Relaxed structures from a DFT study of a Ge vacancy near the interface of Al2O3 on Ge(001)

They can include metastable forms and reference structures, such as a clean host or a free molecule. Learned potentials proposed many of the starting structures, and made any amorphous part.

A periodic cell (Al52Ge95H4O90, charge -1, net moment 1 μB), relaxed in r2SCAN:
241
Lattice="11.3521 0 0 0 11.3521 0 0.9681 0.4424 29.8057" pbc="T T T"
O 8.522 8.747 0.071
Ge 5.032 10.571 0.418
Ge 2.064 1.953 0.508
Ge 4.402 4.228 0.476
Ge 7.478 1.423 0.683
Ge 10.602 4.882 0.734
Ge 1.084 6.542 0.812
Ge 7.467 7.441 0.834
Ge 9.88 9.706 0.876
Ge 3.362 0.318 1.879
Ge 5.981 2.936 1.914
Ge 0.307 3.032 1.908
Ge 3.089 5.741 1.951
Ge 5.843 8.803 1.975
Ge 8.86 5.856 2.103
Ge 0.25 8.475 2.069
Ge 8.78 0.069 2.183
Ge 1.768 10.124 3.214
Ge 4.483 7.256 3.327
Ge 10.296 1.556 3.379
Ge 7.351 4.409 3.364
Ge 4.642 1.593 3.492
Ge 1.773 4.302 3.455
Ge 7.349 10.003 3.538
Ge 10.204 7.234 3.621
Ge 0.375 0.139 4.767
Ge 8.818 2.979 4.776
Ge 5.951 5.856 4.774
Ge 3.104 8.685 4.753
Ge 5.994 0.131 4.903
Ge 3.176 2.947 4.9
Ge 0.334 5.748 4.864
Ge 8.79 8.654 4.971
Ge 4.577 4.43 6.246
Ge 1.724 7.246 6.225
Ge 4.539 10.05 6.242
Ge 10.272 10.115 6.25
Ge 1.749 1.516 6.277
Ge 7.432 1.567 6.26
Ge 10.238 4.362 6.25
Ge 7.366 7.2 6.296
Ge 0.31 8.655 7.65
Ge 8.846 0.163 7.684
Ge 0.304 2.955 7.666
Ge 5.996 2.992 7.656
Ge 3.152 5.834 7.658
Ge 8.831 5.79 7.672
Ge 5.966 8.65 7.678
Ge 3.159 11.456 7.687
Ge 4.581 1.552 9.083
Ge 10.25 1.568 9.109
Ge 1.739 4.386 9.077
Ge 7.424 4.379 9.086
Ge 4.56 7.239 9.087
Ge 10.254 7.23 9.082
Ge 1.733 10.047 9.079
Ge 7.408 10.075 9.093
Ge 3.132 2.935 10.514
Ge 8.819 2.973 10.53
Ge 0.341 5.824 10.508
Ge 6.004 5.813 10.464
Ge 3.149 8.644 10.495
Ge 8.847 8.655 10.509
Ge 5.985 11.492 10.527
Ge 11.69 11.503 10.468
Ge 4.58 4.4 11.851
Ge 10.277 4.38 11.913
Ge 1.759 7.246 11.946
Ge 7.384 7.238 11.899
Ge 4.484 10.115 11.922
Ge 10.336 10.077 11.891
Ge 1.756 1.461 11.974
Ge 7.423 1.551 11.967
Ge 5.921 2.981 13.324
Ge 8.87 5.839 13.296
Ge 3.277 5.863 13.309
Ge 5.877 8.635 13.276
Ge 8.966 11.503 13.339
Ge 11.629 2.881 13.359
Ge 0.557 8.886 13.371
Ge 2.856 11.171 13.504
Ge 7.381 10.085 14.549
Ge 1.828 4.348 14.592
Ge 10.29 7.404 14.593
Ge 4.529 1.383 14.657
Ge 7.445 4.377 14.72
Ge 4.345 7.49 14.864
Ge 10.162 1.634 14.982
Ge 11.689 5.83 15.772
Ge 6.39 0.46 15.91
Ge 6.193 6.169 15.906
Ge 8.602 8.585 15.997
Ge 3.112 2.821 16.082
Ge 7.809 2.487 16.389
Ge 0.665 0.425 16.608
O 7.473 7.262 16.651
H 10.876 5.046 16.834
O 1.363 6.907 16.867
Ge 1.877 8.901 16.891
O 1.771 1.96 17.12
H 5.946 11.427 17.309
O 6.34 3.132 17.383
O 9.112 9.471 17.404
O 3.503 9.092 17.518
O 3.572 3.6 17.642
O 5.78 5.858 17.676
O 8.66 2.3 18.047
O 6.455 9.158 18.194
O 11.584 11.231 18.21
Al 5.213 4.266 18.368
Al 6.584 7.336 18.488
Al 1.824 3.14 18.564
Al 0.874 6.712 18.553
Al 4.754 9.175 18.672
O 1.099 8.494 18.752
O 1.592 5.064 18.858
Al 7.011 2.412 18.989
O 11.391 3.03 19.003
Al 8.273 9.366 18.964
O 5.732 1.296 19.258
O 10.716 6.218 19.39
O 8.096 7.569 19.395
Al 11.538 9.913 19.388
Al 9.842 2.195 19.51
O 5.048 7.674 19.562
O 6.576 3.967 19.722
O 4.335 4.808 19.828
O 10.007 9.163 19.885
O 4.436 10.383 19.939
Al 11.198 4.55 20.047
O 7.673 10.654 20.047
O 2.482 3.009 20.223
Al 5.993 11.293 20.221
O 8.088 1.883 20.347
Al 2.673 4.922 20.325
Al 9.708 7.436 20.337
O 10.237 0.659 20.569
O 9.748 3.729 20.681
O 1.323 10.652 20.709
O 2.863 6.63 21
Al 5.592 4.432 21.125
Al 3.078 10.474 21.096
Al 4.486 7.494 21.231
O 1.042 4.931 21.33
Al 8.511 11.657 21.355
Al 8.388 3.117 21.603
Al 11.596 0.435 21.672
O 5.595 6.127 21.721
O 11.164 7.387 21.731
O 8.748 6.967 21.832
Al 2.711 2.394 21.87
O 3.428 0.648 22.02
Al 1.367 6.578 21.955
O 3.49 8.981 22.005
O 6.254 11.522 22
O 4.547 3.301 22.061
O 6.234 8.516 22.111
O 0.953 1.889 22.324
O 7.243 4.217 22.335
Al 7.034 6.973 22.288
O 8.792 1.668 22.577
O 8.487 10.333 22.685
Al 4.893 0.596 23.065
Al 10.02 7.103 23.058
Al 6.748 9.865 23.116
O 11.256 10.885 23.171
O 2.563 3.242 23.502
O 1.751 6.664 23.601
Al 4.284 3.456 23.814
Al 3.842 9.058 23.761
O 5.094 10.372 23.868
O 7.374 6.435 23.956
Al 9.742 10.245 23.984
Al 0.887 2.684 24.055
Al 7.1 4.579 24.099
O 10.381 5.781 24.224
O 9.989 8.45 24.182
O 4.821 1.825 24.314
Al 8.85 1.829 24.289
O 10.282 2.886 24.428
O 4.433 7.595 24.39
O 5.294 4.766 24.527
O 7.36 2.759 24.578
O 2.572 10.007 24.637
Al 1.034 10.908 24.574
Al 12.127 5.913 24.731
O 7.129 9.114 24.842
O 9.012 11.565 25.005
O 1.307 1.229 25.062
O 0.859 4.228 25.186
Al 9.93 4.394 25.392
Al 4.897 6.336 25.439
Al 7.637 7.461 25.377
O 11.199 10.061 25.591
O 8.152 4.71 25.671
Al 10.71 8.251 25.947
Al 5.166 1.464 26.058
O 12.011 6.975 26.14
O 6.569 11.724 26.188
Al 7.295 3.241 26.337
Al 6.416 9.966 26.282
O 9.04 7.632 26.415
Al 3.236 10.136 26.364
O 3.715 0.569 26.453
O 6.337 6.873 26.471
O 2.757 3.09 26.657
O 3.763 5.87 26.713
Al 8.384 11.673 26.748
Al 2.121 1.433 26.779
O 5.647 2.976 26.82
O 8.502 2.144 26.92
O 4.87 9.588 26.95
Al 0.904 3.83 26.963
O 10.442 4.05 27.049
O 2.749 8.497 26.957
O 1.686 10.96 27.223
Al 2.139 6.826 27.271
O 7.912 9.952 27.331
Al 11.257 10.565 27.449
O 11.928 2.161 27.497
Al 3.461 4.341 27.613
O 9.976 11.737 27.584
O 10.712 8.895 27.662
Al 10.132 2.271 27.774
O 1.769 5.082 27.861
Al 8.981 8.659 27.962
Al 6.401 6.812 28.28
Al 3.881 8.602 28.428
O 6.243 5.173 28.861
O 8.004 7.443 28.902
H 5.556 10.523 28.873
O 2.614 1.352 28.964
O 2.556 7.314 28.968
Al 2.134 11.031 28.995
O 5.253 7.783 29.059
H 10.985 5.06 29.167
O 11.769 10.789 29.303
O 9.609 2.602 29.433
O 3.957 3.767 29.351
O 3.3 9.912 29.442
O 7.33 0.744 29.645

A periodic cell (Al52Ge95H4O90), relaxed in r2SCAN:
241
Lattice="11.3521 0 0 0 11.3521 0 0.9681 0.4424 29.8057" pbc="T T T"
O 8.524 8.739 0.073
Ge 5.032 10.559 0.404
Ge 2.07 1.946 0.499
Ge 4.405 4.221 0.464
Ge 7.483 1.413 0.673
Ge 10.601 4.866 0.715
Ge 1.081 6.531 0.799
Ge 7.469 7.432 0.823
Ge 9.882 9.697 0.866
Ge 3.363 0.306 1.869
Ge 5.985 2.929 1.909
Ge 0.31 3.022 1.898
Ge 3.09 5.734 1.943
Ge 5.843 8.792 1.967
Ge 8.862 5.841 2.09
Ge 0.256 8.465 2.06
Ge 8.783 0.057 2.18
Ge 1.774 10.111 3.197
Ge 4.486 7.244 3.315
Ge 10.3 1.544 3.365
Ge 1.774 4.296 3.442
Ge 7.356 4.399 3.353
Ge 4.644 1.584 3.477
Ge 7.346 9.994 3.527
Ge 10.2 7.226 3.604
Ge 3.106 8.674 4.748
Ge 0.381 0.12 4.756
Ge 8.826 2.967 4.769
Ge 5.953 5.843 4.771
Ge 5.992 0.125 4.901
Ge 3.176 2.938 4.896
Ge 0.334 5.738 4.858
Ge 8.789 8.641 4.968
Ge 7.439 1.557 6.247
Ge 4.579 4.417 6.239
Ge 10.239 4.351 6.239
Ge 1.725 7.233 6.211
Ge 4.538 10.039 6.23
Ge 10.277 10.101 6.235
Ge 1.751 1.502 6.26
Ge 7.363 7.191 6.289
Ge 8.857 0.148 7.679
Ge 0.311 2.939 7.664
Ge 6.002 2.976 7.66
Ge 3.15 5.822 7.665
Ge 8.835 5.778 7.669
Ge 0.317 8.64 7.653
Ge 5.959 8.642 7.683
Ge 3.157 11.442 7.689
Ge 4.577 1.539 9.075
Ge 10.261 1.55 9.1
Ge 1.735 4.37 9.071
Ge 7.423 4.372 9.079
Ge 4.542 7.241 9.09
Ge 10.256 7.215 9.072
Ge 1.731 10.04 9.08
Ge 7.412 10.066 9.078
Ge 3.13 2.914 10.535
Ge 8.836 2.964 10.518
Ge 0.355 5.821 10.53
Ge 5.991 5.803 10.458
Ge 3.133 8.638 10.536
Ge 8.852 8.65 10.512
Ge 5.999 11.478 10.539
Ge 11.68 11.472 10.494
Ge 4.561 4.406 11.849
Ge 10.29 4.358 11.905
Ge 7.377 7.228 11.876
Ge 10.359 10.008 11.915
Ge 4.459 10.154 11.936
Ge 1.763 1.434 11.978
Ge 7.435 1.555 11.955
Ge 1.698 7.275 11.986
Ge 5.95 3.01 13.324
Ge 8.858 5.819 13.299
Ge 3.259 5.871 13.32
Ge 5.873 8.619 13.282
Ge 8.984 11.48 13.332
Ge 11.642 2.868 13.38
Ge 0.604 8.952 13.531
Ge 2.876 11.193 13.604
Ge 10.272 7.397 14.518
Ge 7.359 10.109 14.517
Ge 4.559 1.425 14.609
Ge 1.813 4.361 14.594
Ge 7.453 4.384 14.738
Ge 4.322 7.509 14.879
Ge 10.173 1.609 15
Ge 11.644 5.841 15.782
Ge 6.405 0.493 15.919
Ge 6.174 6.17 15.907
Ge 8.584 8.571 15.994
Ge 3.124 2.823 16.095
Ge 7.821 2.502 16.404
Ge 0.676 0.425 16.612
O 7.452 7.273 16.639
H 10.849 5.044 16.844
O 1.31 6.932 16.858
Ge 1.857 8.931 16.912
O 1.783 1.953 17.123
H 5.933 11.442 17.303
O 6.345 3.141 17.383
O 9.09 9.473 17.385
O 3.497 9.086 17.507
O 3.578 3.601 17.644
O 5.774 5.863 17.677
O 8.665 2.308 18.052
O 6.443 9.162 18.19
O 11.583 11.232 18.206
Al 5.217 4.271 18.378
Al 6.566 7.342 18.5
Al 1.819 3.146 18.57
Al 0.871 6.719 18.557
Al 4.741 9.179 18.67
O 1.6 5.074 18.844
O 1.1 8.507 18.754
Al 7.01 2.413 18.993
O 11.388 3.037 19
Al 8.266 9.366 18.962
O 5.735 1.287 19.236
O 10.712 6.221 19.385
O 8.09 7.57 19.385
Al 11.533 9.924 19.4
Al 9.842 2.197 19.518
O 5.038 7.68 19.563
O 6.569 3.966 19.723
O 4.332 4.814 19.829
O 9.999 9.163 19.868
O 4.425 10.39 19.933
Al 11.189 4.554 20.05
O 7.669 10.654 20.042
O 2.479 3.017 20.222
Al 5.987 11.293 20.216
O 8.085 1.883 20.348
Al 2.671 4.931 20.323
Al 9.702 7.437 20.335
O 10.235 0.656 20.564
O 9.744 3.728 20.683
O 1.317 10.657 20.71
O 2.857 6.639 20.995
Al 5.588 4.434 21.131
Al 3.073 10.479 21.098
Al 4.481 7.5 21.235
O 1.038 4.94 21.321
Al 8.502 11.656 21.356
Al 8.384 3.116 21.608
Al 11.59 0.441 21.675
O 5.59 6.13 21.719
O 11.156 7.392 21.723
O 8.741 6.969 21.826
Al 2.707 2.399 21.87
O 3.424 0.653 22.019
Al 1.361 6.586 21.951
O 3.486 8.986 22.002
O 6.25 11.527 21.992
O 4.541 3.301 22.061
O 6.227 8.518 22.108
O 0.947 1.896 22.32
O 7.237 4.216 22.335
Al 7.028 6.976 22.289
O 8.793 1.666 22.576
O 8.48 10.333 22.683
Al 4.89 0.601 23.062
Al 10.014 7.103 23.055
Al 6.743 9.864 23.116
O 11.25 10.885 23.168
O 2.558 3.245 23.501
O 1.744 6.67 23.597
Al 4.279 3.458 23.814
Al 3.839 9.061 23.757
O 5.092 10.376 23.865
O 7.372 6.435 23.954
Al 9.736 10.245 23.983
Al 0.881 2.686 24.053
Al 7.097 4.578 24.1
O 10.377 5.781 24.221
O 9.985 8.45 24.18
O 4.817 1.828 24.313
Al 8.847 1.829 24.289
O 10.278 2.886 24.43
O 4.432 7.597 24.384
O 5.292 4.767 24.524
O 7.357 2.757 24.58
O 2.569 10.005 24.635
Al 1.031 10.905 24.569
Al 12.123 5.913 24.727
O 7.126 9.115 24.84
O 9.007 11.564 25.005
O 1.303 1.226 25.055
O 0.855 4.229 25.185
Al 9.928 4.395 25.393
Al 4.897 6.338 25.432
Al 7.635 7.463 25.373
O 11.197 10.059 25.588
O 8.149 4.71 25.672
Al 10.711 8.248 25.944
Al 5.161 1.466 26.056
O 12.011 6.971 26.139
O 6.565 11.726 26.191
Al 7.291 3.242 26.339
Al 6.413 9.967 26.279
O 3.713 0.564 26.449
O 9.039 7.63 26.411
Al 3.234 10.132 26.359
O 6.334 6.876 26.468
O 2.758 3.083 26.645
O 3.765 5.867 26.708
Al 8.38 11.674 26.747
Al 2.117 1.429 26.763
O 5.638 2.981 26.821
O 8.494 2.144 26.931
Al 0.906 3.828 26.961
O 2.75 8.493 26.956
O 4.869 9.587 26.955
O 10.443 4.047 27.05
O 1.684 10.956 27.219
Al 2.143 6.819 27.264
O 7.908 9.951 27.331
Al 11.254 10.563 27.44
O 11.93 2.157 27.492
Al 3.472 4.331 27.597
O 9.974 11.736 27.583
O 10.709 8.894 27.66
Al 10.134 2.269 27.768
O 1.778 5.074 27.862
Al 8.978 8.656 27.95
Al 6.398 6.812 28.273
Al 3.885 8.601 28.424
O 6.248 5.171 28.856
O 8.003 7.441 28.896
H 5.556 10.517 28.856
O 2.614 1.347 28.964
O 2.557 7.31 28.964
Al 2.134 11.026 28.987
O 5.252 7.778 29.065
H 10.979 5.042 29.15
O 3.966 3.757 29.347
O 11.769 10.787 29.3
O 9.618 2.597 29.436
O 3.299 9.908 29.445
O 7.332 0.734 29.646

A periodic cell (Al52Ge95H4O90, charge -1, net moment 1 μB), relaxed in r2SCAN:
241
Lattice="11.3521 0 0 0 11.3521 0 0.9681 0.4424 29.8057" pbc="T T T"
O 8.518 8.754 0.077
Ge 5.008 10.591 0.403
Ge 2.048 1.958 0.52
Ge 4.387 4.237 0.492
Ge 7.467 1.435 0.675
Ge 10.579 4.897 0.715
Ge 1.064 6.552 0.808
Ge 7.454 7.457 0.831
Ge 9.871 9.717 0.875
Ge 3.348 0.331 1.885
Ge 5.968 2.945 1.915
Ge 0.279 3.048 1.895
Ge 3.062 5.752 1.956
Ge 5.816 8.818 1.956
Ge 8.838 5.868 2.094
Ge 0.231 8.482 2.073
Ge 8.759 0.079 2.177
Ge 1.747 10.141 3.208
Ge 4.451 7.283 3.317
Ge 10.266 1.579 3.368
Ge 7.326 4.431 3.359
Ge 4.623 1.611 3.495
Ge 1.736 4.316 3.454
Ge 7.316 10.019 3.526
Ge 10.172 7.243 3.618
Ge 0.35 0.162 4.747
Ge 8.789 3.001 4.769
Ge 5.918 5.884 4.757
Ge 3.075 8.71 4.756
Ge 5.969 0.148 4.902
Ge 3.145 2.962 4.894
Ge 0.295 5.759 4.865
Ge 8.754 8.669 4.96
Ge 4.538 4.464 6.228
Ge 1.68 7.268 6.214
Ge 4.507 10.081 6.248
Ge 10.245 10.137 6.22
Ge 1.71 1.536 6.269
Ge 7.403 1.593 6.252
Ge 10.193 4.38 6.258
Ge 7.319 7.226 6.288
Ge 5.958 3.031 7.631
Ge 3.105 5.862 7.643
Ge 0.261 8.677 7.637
Ge 3.112 0.132 7.69
Ge 8.837 0.187 7.656
Ge 0.269 2.967 7.665
Ge 8.774 5.816 7.666
Ge 5.924 8.676 7.683
Ge 4.527 1.619 9.058
Ge 10.225 1.574 9.113
Ge 1.684 4.426 9.066
Ge 7.367 4.409 9.085
Ge 4.494 7.268 9.083
Ge 10.185 7.265 9.072
Ge 1.69 10.052 9.075
Ge 7.402 10.109 9.058
Ge 5.982 0.213 10.43
Ge 3.089 3.008 10.518
Ge 8.789 3.002 10.498
Ge 5.926 5.847 10.453
Ge 11.612 5.848 10.484
Ge 3.069 8.644 10.52
Ge 8.802 8.693 10.524
Ge 11.663 11.487 10.483
Ge 4.537 10.141 11.783
Ge 1.671 1.548 11.947
Ge 7.377 1.599 11.913
Ge 10.219 4.4 11.906
Ge 4.498 4.494 11.905
Ge 7.304 7.262 11.881
Ge 10.272 10.119 11.939
Ge 1.645 7.233 11.977
Ge 5.84 8.708 13.244
Ge 8.885 0.228 13.306
Ge 5.935 3.088 13.272
Ge 8.758 5.848 13.253
Ge 3.167 11.466 13.312
Ge 11.539 2.897 13.37
Ge 3.095 5.852 13.42
Ge 11.661 8.712 13.451
Ge 7.366 10.115 14.527
Ge 4.682 1.507 14.661
Ge 1.697 4.259 14.745
Ge 7.367 4.454 14.746
Ge 10.134 7.243 14.696
Ge 4.169 7.672 14.773
Ge 2.187 9.749 14.804
Ge 10.088 1.632 14.96
Ge 6.453 0.481 15.931
Ge 11.463 5.668 15.936
Ge 6.028 6.277 15.942
Ge 8.531 8.611 16.002
Ge 3.127 2.67 16.126
Ge 7.865 2.511 16.372
O 7.31 7.373 16.635
H 10.553 4.764 16.797
O 0.951 6.862 16.915
Ge 2.014 10.882 17.09
O 2.128 1.519 17.242
H 5.949 11.563 17.335
O 6.364 3.137 17.359
O 9.032 9.525 17.376
O 3.578 3.532 17.634
O 3.494 10.106 17.622
O 5.709 5.898 17.696
O 8.686 2.298 18.032
O 0.681 10.604 18.141
O 6.366 9.265 18.209
Al 5.239 4.251 18.36
Al 6.472 7.465 18.508
Al 1.915 2.97 18.605
Al 0.907 6.624 18.614
Al 4.673 9.408 18.682
O 1.613 4.939 18.883
Al 7.046 2.382 18.971
O 11.472 2.884 18.966
Al 8.385 9.356 19.006
O 5.814 1.205 19.196
O 10.674 6.076 19.367
O 8.037 7.59 19.377
O 1.369 8.056 19.446
Al 9.883 2.139 19.494
O 4.854 7.79 19.463
Al 11.811 9.53 19.519
O 6.598 3.929 19.704
O 4.349 4.741 19.807
O 10.097 9.038 19.81
Al 11.265 4.466 20
O 4.508 10.418 20.124
O 7.752 10.614 20.094
O 8.11 1.846 20.339
O 2.537 2.912 20.265
Al 9.734 7.326 20.311
Al 6.079 11.274 20.268
Al 2.699 4.838 20.363
O 10.275 0.631 20.55
O 9.808 3.647 20.635
O 1.38 10.596 20.802
Al 5.621 4.42 21.106
O 2.976 6.45 21.15
Al 4.451 7.466 21.172
Al 3.117 10.445 21.203
O 1.052 4.886 21.326
Al 8.578 11.643 21.37
Al 8.431 3.097 21.575
O 5.669 6.153 21.589
Al 11.623 0.396 21.663
O 11.137 7.322 21.72
O 8.752 6.927 21.811
Al 2.724 2.339 21.922
Al 1.376 6.574 21.899
O 3.496 8.91 22.04
O 6.316 11.545 22.046
O 3.448 0.629 22.117
O 4.584 3.306 22.077
O 6.275 8.537 22.11
O 0.965 1.855 22.345
O 7.281 4.196 22.317
Al 7.052 6.991 22.262
O 8.854 1.665 22.569
O 8.529 10.325 22.703
Al 4.94 0.587 23.104
Al 10.021 7.073 23.05
Al 6.787 9.864 23.127
O 11.269 10.867 23.178
O 2.586 3.215 23.526
O 1.687 6.713 23.573
Al 4.309 3.447 23.82
Al 3.87 9.019 23.777
O 7.374 6.43 23.94
O 5.12 10.349 23.883
Al 9.77 10.225 24.001
Al 0.896 2.669 24.062
Al 7.127 4.568 24.078
O 10.372 5.762 24.238
O 9.997 8.423 24.187
O 4.848 1.824 24.342
Al 8.878 1.815 24.281
O 10.306 2.871 24.45
O 4.455 7.572 24.434
O 5.323 4.753 24.531
O 7.389 2.745 24.57
O 2.596 9.991 24.646
Al 1.056 10.889 24.568
Al 12.126 5.91 24.712
O 7.153 9.104 24.855
O 9.028 11.556 25.013
O 1.318 1.21 25.071
O 0.881 4.227 25.186
Al 9.938 4.385 25.396
Al 7.651 7.444 25.371
Al 4.925 6.306 25.459
O 11.214 10.044 25.591
O 8.16 4.703 25.666
Al 10.722 8.228 25.945
Al 5.176 1.46 26.081
O 12.024 6.956 26.144
O 6.578 11.717 26.199
Al 7.308 3.231 26.325
Al 6.427 9.957 26.283
O 9.049 7.616 26.421
Al 3.25 10.126 26.367
O 3.726 0.56 26.473
O 6.36 6.856 26.484
O 2.769 3.076 26.669
O 3.784 5.855 26.734
Al 8.394 11.668 26.749
Al 2.124 1.422 26.771
O 5.665 2.972 26.835
O 8.508 2.138 26.935
Al 0.915 3.826 26.96
O 2.762 8.489 26.967
O 4.884 9.582 26.969
O 10.453 4.045 27.055
O 1.694 10.949 27.232
Al 2.15 6.814 27.269
O 7.92 9.948 27.34
Al 11.264 10.553 27.443
O 11.938 2.156 27.5
Al 3.467 4.329 27.623
O 9.987 11.73 27.59
O 10.719 8.884 27.664
Al 10.142 2.266 27.773
O 1.779 5.071 27.873
Al 8.987 8.649 27.951
Al 6.405 6.809 28.288
Al 3.89 8.597 28.435
O 6.244 5.177 28.889
O 8.008 7.443 28.907
H 5.528 10.559 28.852
O 2.614 1.343 28.989
O 2.557 7.308 28.973
Al 2.138 11.021 29
H 10.961 5.078 29.147
O 5.259 7.78 29.076
O 11.772 10.784 29.308
O 9.617 2.602 29.439
O 3.955 3.763 29.37
O 3.301 9.901 29.459
O 7.31 0.764 29.646
